Formula, System, Functional, Remark, Result
HfO2/SiO2 on Si0.75Ge0.25(001) strained to Si, O atom (bonded to 2 Si at 1.61 to 1.63 Å with an angle of 149°; 2.2 Å from the defect's centre; at the Si0.75Ge0.25/SiO2 interface at the channel's lower face) at a Si dangling bond (backed by two Ge and one O) with added Br (charge 0; 0.6 Å into the amorphous SiO2 from the Si0.75Ge0.25/SiO2 interface at the channel's lower face) in a stack, r2SCAN ΔSCF on HSE06 geometries, atoms' shifts narrowly missed their lab check; one small model of the interface; the alloy is an ordered stand-in, O 1s core-level shift (CLS) referenced to the mean binding energy within the a-SiO₂ on the channel's upper side in the absence of the defect -1.11 eV
amorphous In-Zn oxide (In:Zn = 1:1), "O atom (neighbours Zn at 1.94 Å (which has 4 O), Zn at 2.04 Å (4 O), In at 2.17 Å (6 O), In at 2.45 Å (4 O); 3.85 Å from the defect) at an O vacancy (charge 0; the missing O was bonded to 1 In and 2 Zn; nearest metals Zn at 1.7 Å, In at 1.8 Å, Zn at 2.3 Å, Zn at 3.4 Å and Zn at 3.5 Å), 1 eV broadening, energy scale calibrated to ZnO's measured peak", r2SCAN with a full core hole, such values missed their lab check; a learned potential made the glass; the structure isn't a minimum in HSE06, O K-edge absorption onset at a cross section of 0.25 Mb 531.61 eV; center of gravity of the O K-edge absorption from 528 to 548 eV 538.23 eV; E_peak of the O K-edge absorption (single peak) 533.5 eV
"SiO₂(101) (α-cristobalite, 4.9 OCH₃ nm⁻²)", "C atom (in C2H6In; bonded to 3 H and In; one of 2 alike) of reacted InMe3 (split into C2H6In (on O) and C2H6 (with CH3 from the slab, with no bond to the surface)), adsorption density 0.61 nm⁻²", r2SCAN+rVV10, other products may be lower, d_min(C–H) 1.08 Å; maximum bond distance r_max(C–H) 1.09 Å; d_C-In 2.15 Å; height above the topmost non-hydrogen atom of the adsorbate-free surface 0.4 Å
Ni interstitial in a-As₂Se₃, "q = +1, mean over supercells", r2SCAN meta-GGA, a learned potential made the glass, Bader charge on the nickel (Ni) atom at the migration transition state 0.43 e; total magnetic moment at the transition state of migration 1 μ_B; minimum Ni–neighbour separation at the saddle point of the migration path 2.29 Å; strain energy of the amorphous host at the migration saddle point 1.29 eV
polar Pca2₁ ZrO₂ containing La on 6.25% of cation sites together with compensating O-site vacancies on 1.56% of O sites, "in-plane cell vectors of the polar phase's (001) plane scaled by 0% biaxial strain, own orientation of lowest energy, one special quasi-random Zr₃₀La₂O₆₃ cell", r2SCAN meta-GGA, not checked against measurements, energy relative to the polar o-phase (Pca2_1) film 0.0 meV per formula unit
polar Pca2₁ Hf₀.₅Zr₀.₅O₂ containing Lu on 6.25% of cation sites together with compensating O-site vacancies on 1.56% of O sites, "(111) thin film, -2% epitaxial strain, one Hf₁₅Zr₁₅Lu₂O₆₃ SQS supercell, lowest unconstrained path found for ferroelectric switching of 32 f.u.", r2SCAN+rVV10, -, transition-state volume per cation 33.19 Å^3; theoretical energy band gap (at the transition state) 3.8 eV
gas-phase ligand-exchange reaction SiH₂I₂ + SiH(CH₃)₃ → SiH₃I + SiI(CH₃)₃, -, ωB97X-D3(BJ), -, "newly formed Si–H bond distance in product 1 1.48 Å; Si-H Mayer BO (bond formed, product 1) 0.95; Hirshfeld charge of Si in the first product 0.28 e; d(Si–I) of the new bond in the second product 2.45 Å; Mayer's bond order for the new silicon-iodine bond in the second-listed product 1.06; Hirshfeld charge on Si in the second product 0.35 e"
Ru(0001) with no preadsorbed species, "band of the C-C stretch of CH bonded to two C and Ru (mixed with the bend of CH bonded to two C and Ru; the highest in wavenumber of 3 such; 2 modes per cell) at the reacting site before the step C5H5* → C5H4* + H* (earlier: Cp is adsorbed alone), 1.0 nm² supercell", DFT (PBEsol), such values missed their lab check in r2SCAN+rVV10, intensity-weighted mean harmonic frequency 1271 1/cm
amorphous Al2O3 with 7.2 OH per nm², "C atom (in a molecule with no bond to the surface; bonded to 3 H and C; one of 2 alike) of intact adsorbed tricarbonyl(2,3-dimethylbutadiene)ruthenium, coverage 0.90 per nm²", r2SCAN on r2SCAN+rVV10 geometries, "one small patch, and a learned potential made the glass; the surface is metastable, as it has a lower form", "C Bader charge (ground state) -0.03 e; final-state Bader charge of C, including the core-hole charge -1.11 e; gain in QTAIM electron population of the adsorbate due to the core hole (exaggerates the charge transfer) 0.06"
C-type Y₂O₃, "F–F defect pair (F_O–F_O), charge 0, atom: F with 4 Y at 2.32 to 2.46 Å, 1 F at 2.48 Å and 4 O at 2.58 to 2.71 Å, part of the defect", r2SCAN meta-GGA, -, net Bader charge on F in the ground state -0.86 e
a free-standing (001) film of 6 cation layers cut from polar orthorhombic (Pca21) HfO2, "polar axis c, 1×2 cell, with 2 × (OH⁻ added on the positive face and H⁺ added on the negative face), doped with 2 N for O and 1 O vacancy per 52 Å² cell, dopants in the outermost cation layer at the polarization's positive face", PBEsol on r2SCAN+rVV10 geometries, not checked against measurements; includes a lasting rearrangement of the host, nitrogen incorporation energy with uptake of NH₃ and release of H₂O 2.054 eV per N
amorphous In-Ga-Zn oxide (In:Ga:Zn = 5:1:3), "O atom (bonded to 1 Ga and 2 Zn; to 1 In, 1 Ga and 1 Zn without the defect; 2.71 Å from the defect) at interstitial H (charge -1; as a hydroxyl; nearest metals Zn at 2.3 Å, Zn at 2.4 Å, In at 2.5 Å, Zn at 2.7 Å and Ga at 2.8 Å)", r2SCAN meta-GGA, "such values missed their lab check; a learned potential made the glass; the structure isn't a minimum in HSE06; it may ionize in a larger cell; metals trap two of the electrons, and in HSE06 such forms are almost never as stable as charge +1; includes a lasting rearrangement of the glass", NQCC C_Q for ¹⁷O 3.86 MHz; asymmetry η_Q of the quadrupole coupling tensor 0.76
"aqueous Si(OH)₂F-OSiH₃ + F⁻ reaction (Si–O cleavage, SiO₂ cluster model)", "microsolvated by 6 extra waters, 1 mol/L etchant, associative route", B3LYP-D4/C-PCM, this method missed its lab check, Gibbs free energy increase at 25 °C between the two points that define the ωB97M-V barrier 54.2 kJ mol⁻¹
Si(111) surface capped with one H per outermost atom and then modified by adding HF at an areal density of 0.9 nm⁻², "recoil ejection of H from the surface, outward normal impulse on the hydrogen atom, bound to 1 surface silicon atom and recessed 0.69 Å from the highest atom, recoil energy 3.647 eV, one trajectory in a 1.15 nm² cell at 0 K", r2SCAN molecular dynamics, -, height of the H atom above its initial position at 2.15 fs 0.53 Å; height of the H atom above its initial position at 4.97 fs 1.05 Å; height of the H atom above its initial position at 9.24 fs 1.56 Å; height of the H atom above its initial position at 15.44 fs 2.06 Å; height of the H atom above its initial position at 23.7 fs 2.55 Å; height of the H atom above its initial position at 34.2 fs 3.07 Å
isolated Mo adatom on Cu(111) with 25% Mn in the top layer, -, RPBE, the same calculation in r2SCAN+rVV10 missed its lab check on metal adatoms; functionals disagree on its spin; the added element's arrangement is assumed, adsorption energy relative to the free atom (negative = bound) -2.759 eV
"thermal ALD of Ni2Al3 on Al-terminated Ni2Al3(10-11) from NiCp2, then Al(CH3)2Cl, then H2", "doses: 10 Pa for 2 s then 100 Pa for 10 s then 100 Pa for 10 s, with 5 s purges", a mean-field microkinetic model on r2SCAN+rVV10//rev-vdW-DF2 (worse than guessing on published processes), "this model missed its lab check; the model has no sink for the precursor's carbon, so any that stays limits growth; no growth of Ni2Al3, with solid C favoured; that may be false, as this functional puts deposition too far uphill", net growth per cycle (GPC) of Al at 200 °C 0.00 atoms/nm²; net growth per cycle (GPC) of Ni at 200 °C 0.00 atoms/nm²